Simulation summary

Task: estimate the HSE06@PBE result for the (001) face of CdSb-type ZnSb (12.3 Å film).
Answer: ionization potential 4.84 eV

Q: What does PET-OMat-S (machine-learned potential) give for ZrTiNiSi₃ [Amm2]?
A: The G_Hill is 61.31 GPa, the aggregate Young's modulus Y (VRH) is 158.6 GPa, the ν_VRH is 0.293, the isotropic aggregate V_P is 6.375 km/s, the transverse acoustic velocity v_T in polycrystalline form is 3.449 km/s and the Debye temperature from elastic wave velocities is 463.2 K.

Q: What does PBEsol give for TiNiSi₂ [Pmn2₁]?
A: The unit-cell edge length a is 3.784 Å, the cell length b is 5.433 Å, the unit-cell parameter c is 4.940 Å, the density ρ is 5.321 g cm⁻³, the average nearest-neighbor distance is 2.399 Å and the smallest interatomic separation is 2.344 Å.

Task: estimate the PBE result for the (001) face of rock-salt NaF (11.3 Å film).
Answer: electron affinity (EA) 0.95 eV